Relaxed structures from a DFT study of an adlayer of atomic Cl on Al-terminated NiAl(100)

They can include metastable forms and reference structures, such as a clean host or a free molecule. Learned potentials proposed many of the starting structures, and made any amorphous part.

A slab (Al48Cl10Ni36), relaxed in rev-vdW-DF2 with the first 48 atoms held:
94
Lattice="10.3862 0 0 -3.9947 9.5872 0 0 0 25" pbc="T T F"
Al 1.997 0.4 6
Al 5.992 1.198 6
Al -0.399 1.997 6
Al 3.595 2.796 6
Al 7.59 3.595 6
Al 1.198 4.394 6
Al 5.193 5.193 6
Al -1.198 5.992 6
Al 2.796 6.791 6
Al 6.791 7.59 6
Al 0.399 8.389 6
Al 4.394 9.188 6
Ni 0 0 7.44
Ni 3.995 0.799 7.44
Ni 7.989 1.598 7.44
Ni 1.598 2.397 7.44
Ni 5.593 3.196 7.44
Ni -0.799 3.995 7.44
Ni 3.196 4.794 7.44
Ni 7.19 5.593 7.44
Ni 0.799 6.392 7.44
Ni 4.794 7.19 7.44
Ni -1.598 7.989 7.44
Ni 2.397 8.788 7.44
Al 1.997 0.4 8.881
Al 5.992 1.198 8.881
Al -0.399 1.997 8.881
Al 3.595 2.796 8.881
Al 7.59 3.595 8.881
Al 1.198 4.394 8.881
Al 5.193 5.193 8.881
Al -1.198 5.992 8.881
Al 2.796 6.791 8.881
Al 6.791 7.59 8.881
Al 0.399 8.389 8.881
Al 4.394 9.188 8.881
Ni 0 0 10.321
Ni 3.995 0.799 10.321
Ni 7.989 1.598 10.321
Ni 1.598 2.397 10.321
Ni 5.593 3.196 10.321
Ni -0.799 3.995 10.321
Ni 3.196 4.794 10.321
Ni 7.19 5.593 10.321
Ni 0.799 6.392 10.321
Ni 4.794 7.19 10.321
Ni -1.598 7.989 10.321
Ni 2.397 8.788 10.321
Al 1.999 0.409 11.729
Al 6.002 1.186 11.722
Al -0.392 2.003 11.729
Al 3.587 2.792 11.729
Al 7.578 3.608 11.722
Al 1.196 4.386 11.729
Al 5.175 5.199 11.735
Al -1.215 5.998 11.722
Al 2.809 6.777 11.735
Al 6.778 7.604 11.735
Al 0.415 8.384 11.722
Al 4.412 9.181 11.735
Ni 8.01 1.593 13.146
Ni 5.569 3.201 13.147
Ni 0.811 6.375 13.147
Ni -1.612 8.009 13.147
Ni 0.004 0.006 13.186
Ni 4.009 0.79 13.191
Ni 1.596 2.398 13.222
Ni -0.817 4.007 13.19
Ni 3.192 4.788 13.186
Ni 7.123 5.637 13.166
Ni 4.796 7.189 13.191
Ni 2.463 8.744 13.168
Al 5.985 1.204 14.517
Al 7.595 3.59 14.519
Al -1.191 5.99 14.519
Al 0.392 8.394 14.517
Al 2.013 0.406 14.588
Al -0.403 2.016 14.587
Al 3.595 2.779 14.589
Al 1.18 4.39 14.587
Al 5.213 5.141 14.688
Al 2.735 6.794 14.681
Al 6.847 7.591 14.688
Al 4.368 9.243 14.681
Cl 6.835 0.747 16.49
Cl 6.712 4.073 16.48
Cl 3.936 5.935 16.461
Cl -1.976 6.62 16.48
Cl 1.142 7.785 16.49
Cl 5.623 8.466 16.461
Cl 2.172 0.168 16.707
Cl -0.714 2.091 16.702
Cl 3.877 2.725 16.707
Cl 0.99 4.649 16.702

A slab (Al48Cl10Ni36), relaxed in rev-vdW-DF2 with the first 48 atoms held:
94
Lattice="10.3862 0 0 -3.9947 9.5872 0 0 0 25" pbc="T T F"
Al 1.997 0.4 6
Al 5.992 1.198 6
Al -0.399 1.997 6
Al 3.595 2.796 6
Al 7.59 3.595 6
Al 1.198 4.394 6
Al 5.193 5.193 6
Al -1.198 5.992 6
Al 2.796 6.791 6
Al 6.791 7.59 6
Al 0.399 8.389 6
Al 4.394 9.188 6
Ni 0 0 7.44
Ni 3.995 0.799 7.44
Ni 7.989 1.598 7.44
Ni 1.598 2.397 7.44
Ni 5.593 3.196 7.44
Ni -0.799 3.995 7.44
Ni 3.196 4.794 7.44
Ni 7.19 5.593 7.44
Ni 0.799 6.392 7.44
Ni 4.794 7.19 7.44
Ni -1.598 7.989 7.44
Ni 2.397 8.788 7.44
Al 1.997 0.4 8.881
Al 5.992 1.198 8.881
Al -0.399 1.997 8.881
Al 3.595 2.796 8.881
Al 7.59 3.595 8.881
Al 1.198 4.394 8.881
Al 5.193 5.193 8.881
Al -1.198 5.992 8.881
Al 2.796 6.791 8.881
Al 6.791 7.59 8.881
Al 0.399 8.389 8.881
Al 4.394 9.188 8.881
Ni 0 0 10.321
Ni 3.995 0.799 10.321
Ni 7.989 1.598 10.321
Ni 1.598 2.397 10.321
Ni 5.593 3.196 10.321
Ni -0.799 3.995 10.321
Ni 3.196 4.794 10.321
Ni 7.19 5.593 10.321
Ni 0.799 6.392 10.321
Ni 4.794 7.19 10.321
Ni -1.598 7.989 10.321
Ni 2.397 8.788 10.321
Al 1.999 0.409 11.729
Al 6.003 1.186 11.722
Al -0.392 2.003 11.729
Al 3.588 2.791 11.729
Al 7.578 3.608 11.722
Al 1.196 4.386 11.729
Al 5.175 5.199 11.735
Al -1.215 5.998 11.722
Al 2.809 6.777 11.735
Al 6.778 7.604 11.735
Al 0.415 8.383 11.722
Al 4.412 9.181 11.735
Ni 8.01 1.593 13.146
Ni 5.571 3.201 13.147
Ni 0.811 6.374 13.146
Ni -1.611 8.008 13.147
Ni 0.004 0.006 13.186
Ni 4.011 0.788 13.189
Ni 1.597 2.397 13.222
Ni -0.816 4.006 13.19
Ni 3.191 4.787 13.186
Ni 7.124 5.637 13.168
Ni 4.794 7.19 13.191
Ni 2.464 8.744 13.167
Al 5.986 1.204 14.517
Al 7.596 3.591 14.519
Al -1.192 5.989 14.518
Al 0.392 8.393 14.518
Al 2.014 0.405 14.587
Al -0.401 2.015 14.587
Al 3.596 2.778 14.587
Al 1.181 4.388 14.587
Al 5.215 5.139 14.685
Al 2.737 6.792 14.684
Al 6.849 7.59 14.685
Al 4.371 9.241 14.684
Cl 6.851 0.735 16.485
Cl 6.725 4.063 16.485
Cl 3.948 5.924 16.461
Cl -1.961 6.61 16.485
Cl 1.159 7.773 16.485
Cl 5.635 8.456 16.461
Cl 2.185 0.157 16.704
Cl -0.7 2.08 16.703
Cl 3.892 2.713 16.704
Cl 1.005 4.638 16.704

A slab (Al48Cl10Ni36), relaxed in rev-vdW-DF2 with the first 48 atoms held:
94
Lattice="10.3862 0 0 -3.9947 9.5872 0 0 0 25" pbc="T T F"
Al 1.997 0.4 6
Al 5.992 1.198 6
Al -0.399 1.997 6
Al 3.595 2.796 6
Al 7.59 3.595 6
Al 1.198 4.394 6
Al 5.193 5.193 6
Al -1.198 5.992 6
Al 2.796 6.791 6
Al 6.791 7.59 6
Al 0.399 8.389 6
Al 4.394 9.188 6
Ni 0 0 7.44
Ni 3.995 0.799 7.44
Ni 7.989 1.598 7.44
Ni 1.598 2.397 7.44
Ni 5.593 3.196 7.44
Ni -0.799 3.995 7.44
Ni 3.196 4.794 7.44
Ni 7.19 5.593 7.44
Ni 0.799 6.392 7.44
Ni 4.794 7.19 7.44
Ni -1.598 7.989 7.44
Ni 2.397 8.788 7.44
Al 1.997 0.4 8.881
Al 5.992 1.198 8.881
Al -0.399 1.997 8.881
Al 3.595 2.796 8.881
Al 7.59 3.595 8.881
Al 1.198 4.394 8.881
Al 5.193 5.193 8.881
Al -1.198 5.992 8.881
Al 2.796 6.791 8.881
Al 6.791 7.59 8.881
Al 0.399 8.389 8.881
Al 4.394 9.188 8.881
Ni 0 0 10.321
Ni 3.995 0.799 10.321
Ni 7.989 1.598 10.321
Ni 1.598 2.397 10.321
Ni 5.593 3.196 10.321
Ni -0.799 3.995 10.321
Ni 3.196 4.794 10.321
Ni 7.19 5.593 10.321
Ni 0.799 6.392 10.321
Ni 4.794 7.19 10.321
Ni -1.598 7.989 10.321
Ni 2.397 8.788 10.321
Al 2.006 0.404 11.729
Al 5.985 1.193 11.729
Al -0.41 2.009 11.722
Al 3.594 2.787 11.729
Al 7.572 3.602 11.735
Al 1.183 4.399 11.722
Al 5.206 5.179 11.735
Al -1.211 6.006 11.735
Al 2.813 6.785 11.723
Al 6.809 7.584 11.735
Al 0.402 8.397 11.729
Al 4.407 9.175 11.723
Ni 7.969 1.602 13.146
Ni 3.21 4.774 13.148
Ni 0.788 6.409 13.146
Ni -3.971 9.582 13.148
Ni 3.996 0.798 13.222
Ni 1.583 2.407 13.191
Ni 5.588 3.189 13.186
Ni -0.864 4.038 13.167
Ni 7.19 5.594 13.19
Ni 4.862 7.145 13.169
Ni -1.593 7.996 13.186
Ni 2.415 8.776 13.19
Al -0.393 1.992 14.517
Al 1.206 4.39 14.517
Al 2.79 6.793 14.52
Al 4.389 9.193 14.52
Al 1.997 0.417 14.589
Al 5.995 1.18 14.586
Al 3.58 2.79 14.589
Al 0.417 8.393 14.587
Al 7.615 3.541 14.679
Al 5.137 5.191 14.688
Al -1.137 5.989 14.682
Al 6.771 7.643 14.689
Cl 9.147 2.448 16.491
Cl 6.36 4.318 16.461
Cl 0.449 5.003 16.488
Cl 3.57 6.165 16.483
Cl -2.34 6.851 16.461
Cl 5.273 8.71 16.482
Cl 1.716 0.472 16.707
Cl 6.309 1.105 16.701
Cl 3.42 3.03 16.707
Cl 0.606 8.138 16.702

A slab (Al48Cl10Ni36), relaxed in rev-vdW-DF2 with the first 48 atoms held:
94
Lattice="10.3862 0 0 -3.9947 9.5872 0 0 0 25" pbc="T T F"
Al 1.997 0.4 6
Al 5.992 1.198 6
Al -0.399 1.997 6
Al 3.595 2.796 6
Al 7.59 3.595 6
Al 1.198 4.394 6
Al 5.193 5.193 6
Al -1.198 5.992 6
Al 2.796 6.791 6
Al 6.791 7.59 6
Al 0.399 8.389 6
Al 4.394 9.188 6
Ni 0 0 7.44
Ni 3.995 0.799 7.44
Ni 7.989 1.598 7.44
Ni 1.598 2.397 7.44
Ni 5.593 3.196 7.44
Ni -0.799 3.995 7.44
Ni 3.196 4.794 7.44
Ni 7.19 5.593 7.44
Ni 0.799 6.392 7.44
Ni 4.794 7.19 7.44
Ni -1.598 7.989 7.44
Ni 2.397 8.788 7.44
Al 1.997 0.4 8.881
Al 5.992 1.198 8.881
Al -0.399 1.997 8.881
Al 3.595 2.796 8.881
Al 7.59 3.595 8.881
Al 1.198 4.394 8.881
Al 5.193 5.193 8.881
Al -1.198 5.992 8.881
Al 2.796 6.791 8.881
Al 6.791 7.59 8.881
Al 0.399 8.389 8.881
Al 4.394 9.188 8.881
Ni 0 0 10.321
Ni 3.995 0.799 10.321
Ni 7.989 1.598 10.321
Ni 1.598 2.397 10.321
Ni 5.593 3.196 10.321
Ni -0.799 3.995 10.321
Ni 3.196 4.794 10.321
Ni 7.19 5.593 10.321
Ni 0.799 6.392 10.321
Ni 4.794 7.19 10.321
Ni -1.598 7.989 10.321
Ni 2.397 8.788 10.321
Al 1.985 0.413 11.735
Al 6.008 1.193 11.722
Al -0.381 1.991 11.734
Al 3.597 2.805 11.728
Al 7.601 3.583 11.722
Al 1.206 4.399 11.729
Al 5.185 5.188 11.729
Al -1.21 6.004 11.721
Al 2.795 6.783 11.728
Al 6.773 7.596 11.735
Al 0.383 8.395 11.722
Al 4.407 9.174 11.736
Ni 3.983 0.816 13.147
Ni -0.777 3.989 13.145
Ni 7.168 5.597 13.145
Ni 2.409 8.771 13.147
Ni 0.001 0 13.19
Ni 8.057 1.553 13.168
Ni 1.603 2.402 13.184
Ni 5.61 3.184 13.188
Ni 3.196 4.794 13.22
Ni 0.782 6.404 13.188
Ni 4.788 7.185 13.187
Ni -1.665 8.034 13.167
Al 5.984 1.203 14.518
Al 7.585 3.599 14.518
Al -1.192 5.987 14.516
Al 0.407 8.384 14.519
Al 3.611 2.803 14.585
Al 1.195 4.412 14.584
Al 5.196 5.174 14.586
Al 2.781 6.785 14.586
Al 2.057 0.399 14.688
Al -0.42 2.048 14.68
Al 6.811 7.537 14.683
Al 4.333 9.189 14.687
Cl 6.747 0.58 16.484
Cl 0.837 1.27 16.462
Cl 8.442 3.132 16.488
Cl -2.064 6.454 16.482
Cl 5.547 8.322 16.461
Cl -0.374 9.007 16.482
Cl 3.783 2.553 16.7
Cl 0.895 4.478 16.7
Cl 5.483 5.113 16.704
Cl 2.597 7.037 16.701

A slab (Al48Cl12Ni36), relaxed in rev-vdW-DF2 with the first 48 atoms held:
96
Lattice="10.3862 0 0 -3.9947 9.5872 0 0 0 25" pbc="T T F"
Al 1.997 0.4 6
Al 5.992 1.198 6
Al -0.399 1.997 6
Al 3.595 2.796 6
Al 7.59 3.595 6
Al 1.198 4.394 6
Al 5.193 5.193 6
Al -1.198 5.992 6
Al 2.796 6.791 6
Al 6.791 7.59 6
Al 0.399 8.389 6
Al 4.394 9.188 6
Ni 0 0 7.44
Ni 3.995 0.799 7.44
Ni 7.989 1.598 7.44
Ni 1.598 2.397 7.44
Ni 5.593 3.196 7.44
Ni -0.799 3.995 7.44
Ni 3.196 4.794 7.44
Ni 7.19 5.593 7.44
Ni 0.799 6.392 7.44
Ni 4.794 7.19 7.44
Ni -1.598 7.989 7.44
Ni 2.397 8.788 7.44
Al 1.997 0.4 8.881
Al 5.992 1.198 8.881
Al -0.399 1.997 8.881
Al 3.595 2.796 8.881
Al 7.59 3.595 8.881
Al 1.198 4.394 8.881
Al 5.193 5.193 8.881
Al -1.198 5.992 8.881
Al 2.796 6.791 8.881
Al 6.791 7.59 8.881
Al 0.399 8.389 8.881
Al 4.394 9.188 8.881
Ni 0 0 10.321
Ni 3.995 0.799 10.321
Ni 7.989 1.598 10.321
Ni 1.598 2.397 10.321
Ni 5.593 3.196 10.321
Ni -0.799 3.995 10.321
Ni 3.196 4.794 10.321
Ni 7.19 5.593 10.321
Ni 0.799 6.392 10.321
Ni 4.794 7.19 10.321
Ni -1.598 7.989 10.321
Ni 2.397 8.788 10.321
Al 1.997 0.399 11.722
Al 5.992 1.198 11.741
Al -0.399 1.997 11.722
Al 3.595 2.796 11.741
Al 7.59 3.595 11.722
Al 1.199 4.394 11.741
Al 5.193 5.193 11.722
Al -1.198 5.992 11.741
Al 2.796 6.791 11.722
Al 6.791 7.59 11.741
Al 0.399 8.389 11.722
Al 4.394 9.188 11.741
Ni 10.385 -0.001 13.16
Ni 3.996 0.8 13.159
Ni 7.988 1.597 13.16
Ni 1.599 2.397 13.16
Ni 5.591 3.195 13.16
Ni -0.798 3.996 13.16
Ni 3.195 4.793 13.16
Ni 7.191 5.593 13.159
Ni 0.798 6.39 13.16
Ni 4.795 7.191 13.16
Ni -1.599 7.989 13.159
Ni 2.398 8.789 13.16
Al 1.996 0.401 14.565
Al -0.401 1.999 14.566
Al 7.588 3.597 14.566
Al 5.191 5.195 14.566
Al 2.794 6.792 14.566
Al 0.397 8.39 14.565
Al 5.99 1.199 14.678
Al 3.593 2.797 14.678
Al 1.196 4.394 14.678
Al -1.199 5.992 14.678
Al 6.789 7.591 14.678
Al 4.392 9.188 14.678
Cl 7.191 0.403 16.419
Cl 4.793 2 16.419
Cl 2.397 3.599 16.419
Cl 0 5.197 16.419
Cl -2.397 6.794 16.418
Cl 5.593 8.393 16.419
Cl 1.998 0.403 16.698
Cl -0.398 2.001 16.699
Cl 7.59 3.598 16.699
Cl 5.194 5.196 16.699
Cl 2.797 6.795 16.699
Cl 0.4 8.392 16.698

A slab (Al48Cl12Ni36), relaxed in rev-vdW-DF2 with the first 48 atoms held:
96
Lattice="10.3862 0 0 -3.9947 9.5872 0 0 0 25" pbc="T T F"
Al 1.997 0.4 6
Al 5.992 1.198 6
Al -0.399 1.997 6
Al 3.595 2.796 6
Al 7.59 3.595 6
Al 1.198 4.394 6
Al 5.193 5.193 6
Al -1.198 5.992 6
Al 2.796 6.791 6
Al 6.791 7.59 6
Al 0.399 8.389 6
Al 4.394 9.188 6
Ni 0 0 7.44
Ni 3.995 0.799 7.44
Ni 7.989 1.598 7.44
Ni 1.598 2.397 7.44
Ni 5.593 3.196 7.44
Ni -0.799 3.995 7.44
Ni 3.196 4.794 7.44
Ni 7.19 5.593 7.44
Ni 0.799 6.392 7.44
Ni 4.794 7.19 7.44
Ni -1.598 7.989 7.44
Ni 2.397 8.788 7.44
Al 1.997 0.4 8.881
Al 5.992 1.198 8.881
Al -0.399 1.997 8.881
Al 3.595 2.796 8.881
Al 7.59 3.595 8.881
Al 1.198 4.394 8.881
Al 5.193 5.193 8.881
Al -1.198 5.992 8.881
Al 2.796 6.791 8.881
Al 6.791 7.59 8.881
Al 0.399 8.389 8.881
Al 4.394 9.188 8.881
Ni 0 0 10.321
Ni 3.995 0.799 10.321
Ni 7.989 1.598 10.321
Ni 1.598 2.397 10.321
Ni 5.593 3.196 10.321
Ni -0.799 3.995 10.321
Ni 3.196 4.794 10.321
Ni 7.19 5.593 10.321
Ni 0.799 6.392 10.321
Ni 4.794 7.19 10.321
Ni -1.598 7.989 10.321
Ni 2.397 8.788 10.321
Al 1.994 0.402 11.74
Al 5.992 1.198 11.714
Al -0.396 1.995 11.74
Al 3.592 2.799 11.74
Al 7.59 3.595 11.714
Al 1.202 4.392 11.74
Al 5.19 5.196 11.74
Al -1.198 5.992 11.714
Al 2.8 6.789 11.74
Al 6.787 7.592 11.74
Al 0.4 8.389 11.714
Al 4.397 9.186 11.74
Ni -0.8 3.996 13.15
Ni 7.192 5.592 13.149
Ni 0.798 6.392 13.15
Ni -1.597 7.988 13.149
Ni 0 0 13.181
Ni 3.995 0.798 13.15
Ni 7.988 1.599 13.15
Ni 1.598 2.397 13.182
Ni 5.594 3.195 13.15
Ni 3.196 4.794 13.182
Ni 4.793 7.191 13.181
Ni 2.396 8.789 13.15
Al 5.992 1.199 14.552
Al 7.59 3.595 14.552
Al -1.198 5.992 14.552
Al 0.399 8.389 14.552
Al 2.024 0.383 14.658
Al -0.425 2.015 14.658
Al 3.622 2.779 14.658
Al 1.173 4.412 14.658
Al 5.219 5.175 14.657
Al 2.771 6.809 14.658
Al 6.817 7.573 14.656
Al 4.368 9.205 14.658
Cl 9.129 0.838 16.418
Cl 2.853 1.561 16.418
Cl 0.343 3.234 16.418
Cl 4.45 3.957 16.418
Cl 1.941 5.631 16.418
Cl 6.05 6.353 16.416
Cl 3.537 8.028 16.418
Cl -2.737 8.749 16.417
Cl 5.991 1.198 16.689
Cl 7.59 3.596 16.689
Cl -1.199 5.992 16.688
Cl 0.401 8.387 16.689

A slab (Al48Cl13Ni36), relaxed in rev-vdW-DF2 with the first 48 atoms held:
97
Lattice="10.3862 0 0 -3.9947 9.5872 0 0 0 25" pbc="T T F"
Al 1.997 0.4 6
Al 5.992 1.198 6
Al -0.399 1.997 6
Al 3.595 2.796 6
Al 7.59 3.595 6
Al 1.198 4.394 6
Al 5.193 5.193 6
Al -1.198 5.992 6
Al 2.796 6.791 6
Al 6.791 7.59 6
Al 0.399 8.389 6
Al 4.394 9.188 6
Ni 0 0 7.44
Ni 3.995 0.799 7.44
Ni 7.989 1.598 7.44
Ni 1.598 2.397 7.44
Ni 5.593 3.196 7.44
Ni -0.799 3.995 7.44
Ni 3.196 4.794 7.44
Ni 7.19 5.593 7.44
Ni 0.799 6.392 7.44
Ni 4.794 7.19 7.44
Ni -1.598 7.989 7.44
Ni 2.397 8.788 7.44
Al 1.997 0.4 8.881
Al 5.992 1.198 8.881
Al -0.399 1.997 8.881
Al 3.595 2.796 8.881
Al 7.59 3.595 8.881
Al 1.198 4.394 8.881
Al 5.193 5.193 8.881
Al -1.198 5.992 8.881
Al 2.796 6.791 8.881
Al 6.791 7.59 8.881
Al 0.399 8.389 8.881
Al 4.394 9.188 8.881
Ni 0 0 10.321
Ni 3.995 0.799 10.321
Ni 7.989 1.598 10.321
Ni 1.598 2.397 10.321
Ni 5.593 3.196 10.321
Ni -0.799 3.995 10.321
Ni 3.196 4.794 10.321
Ni 7.19 5.593 10.321
Ni 0.799 6.392 10.321
Ni 4.794 7.19 10.321
Ni -1.598 7.989 10.321
Ni 2.397 8.788 10.321
Al 1.979 0.418 11.713
Al 6.006 1.189 11.731
Al 3.627 2.804 11.732
Al 7.589 3.56 11.71
Al 1.205 4.402 11.725
Al 5.18 5.163 11.733
Al -1.205 6.03 11.706
Al 2.798 6.784 11.738
Al 6.786 7.596 11.714
Al 0.39 8.39 11.72
Al -0.387 2.008 11.824
Al 4.381 9.166 11.821
Ni 1.688 2.414 13.119
Ni -0.833 4.091 13.09
Ni 7.177 5.556 13.089
Ni -1.617 8.071 13.147
Ni 3.995 0.804 13.174
Ni 7.931 1.611 13.188
Ni 3.197 4.79 13.25
Ni 0.786 6.411 13.24
Ni 4.828 7.117 13.168
Ni 2.32 8.767 13.154
Ni -3.941 9.516 13.178
Ni 5.634 3.125 13.261
Al 7.651 3.627 14.51
Al 1.113 4.308 14.493
Al -1.24 6.042 14.499
Al 2.848 6.87 14.536
Al 6.792 7.509 14.536
Al 1.968 0.488 14.571
Al 6.013 1.08 14.617
Al 3.615 2.79 14.603
Al 5.205 5.166 14.595
Al 0.356 8.398 14.582
Cl 9.197 0.903 15.137
Cl -2.371 6.771 16.385
Cl 3.879 2.454 16.705
Cl 8.1 3.531 16.715
Cl 0.892 3.972 16.749
Cl 5.361 5.204 16.728
Cl 0.061 8.598 16.708
Cl 1.34 0.597 16.797
Cl 2.59 6.714 16.811
Cl 6.631 0.784 16.954
Al -0.419 2.099 16.984
Cl 5.27 8.312 18.139
Al 3.176 8.498 18.063
Cl -0.699 1.981 19.069
Cl 2.059 8.433 19.824

A slab (Al48Cl14Ni36), relaxed in rev-vdW-DF2 with the first 48 atoms held:
98
Lattice="10.3862 0 0 -3.9947 9.5872 0 0 0 25" pbc="T T F"
Al 1.997 0.4 6
Al 5.992 1.198 6
Al -0.399 1.997 6
Al 3.595 2.796 6
Al 7.59 3.595 6
Al 1.198 4.394 6
Al 5.193 5.193 6
Al -1.198 5.992 6
Al 2.796 6.791 6
Al 6.791 7.59 6
Al 0.399 8.389 6
Al 4.394 9.188 6
Ni 0 0 7.44
Ni 3.995 0.799 7.44
Ni 7.989 1.598 7.44
Ni 1.598 2.397 7.44
Ni 5.593 3.196 7.44
Ni -0.799 3.995 7.44
Ni 3.196 4.794 7.44
Ni 7.19 5.593 7.44
Ni 0.799 6.392 7.44
Ni 4.794 7.19 7.44
Ni -1.598 7.989 7.44
Ni 2.397 8.788 7.44
Al 1.997 0.4 8.881
Al 5.992 1.198 8.881
Al -0.399 1.997 8.881
Al 3.595 2.796 8.881
Al 7.59 3.595 8.881
Al 1.198 4.394 8.881
Al 5.193 5.193 8.881
Al -1.198 5.992 8.881
Al 2.796 6.791 8.881
Al 6.791 7.59 8.881
Al 0.399 8.389 8.881
Al 4.394 9.188 8.881
Ni 0 0 10.321
Ni 3.995 0.799 10.321
Ni 7.989 1.598 10.321
Ni 1.598 2.397 10.321
Ni 5.593 3.196 10.321
Ni -0.799 3.995 10.321
Ni 3.196 4.794 10.321
Ni 7.19 5.593 10.321
Ni 0.799 6.392 10.321
Ni 4.794 7.19 10.321
Ni -1.598 7.989 10.321
Ni 2.397 8.788 10.321
Al 2.055 0.45 11.742
Al 5.95 1.185 11.735
Al 2.819 6.802 11.683
Al 0.384 8.432 11.691
Al -0.382 2.048 11.773
Al 7.625 3.642 11.785
Al 1.139 4.351 11.829
Al 5.208 5.173 11.767
Al -1.223 5.912 11.762
Al 6.772 7.532 11.793
Al 4.392 9.177 11.8
Al 3.608 2.8 11.868
Ni 0.077 0.009 13.028
Ni 0.782 6.446 13.025
Ni -1.577 7.945 13.021
Ni 7.957 1.618 13.095
Ni 3.115 4.92 13.094
Ni 2.346 8.747 13.093
Ni 5.712 3.104 13.224
Ni 4.747 7.111 13.224
Ni 1.584 2.317 13.287
Ni 7.115 5.676 13.524
Ni 4.062 1.028 13.623
Ni -0.57 3.968 13.736
Al 0.379 8.403 14.447
Al 1.957 0.169 14.475
Al -0.557 1.704 14.521
Al 5.01 4.936 14.465
Al -1.132 6.097 14.522
Al 2.689 6.856 14.502
Al 6.241 0.999 14.608
Al 7.623 3.584 14.615
Cl 5.342 8.301 15.287
Cl 2.26 3.571 15.413
Al 6.747 6.618 15.845
Al 3.745 1.894 15.869
Al -0.315 3.863 16.293
Cl -0.303 7.225 16.332
Cl 2.258 0.349 16.711
Cl 5.094 5.2 16.655
Cl 6.865 0.67 16.828
Cl -0.446 1.605 16.764
Cl 2.653 6.85 16.843
Cl 7.798 3.848 16.899
Cl 4.388 2.437 17.835
Cl 7.343 7.171 17.821
Cl 0.476 4.563 18.135
Al 2.615 8.569 18.298
Cl 0.761 8.601 19.254
Cl 4.388 8.563 19.398
